Simulation summary

RuIr3 [P63/mmc]; GGA-PBEsol; electronic density of states near the Fermi level (within about 0.4 eV) 1.082 states/eV per atom